Compound & Space group & System & Functional & Calculated band gap [eV] \\
\hline
BaRuO4 & I41/a & on the lattice of CaRuO4 & HSE & 2.06 \\
orthorhombic Co2Pt & Cmcm & FM configuration & HISS & 0.00 \\